compound & space group & method & volume [Å³/atom] \\
\hline
HgSnN2 & R3m, #160 & PBEsol & 16.2 \\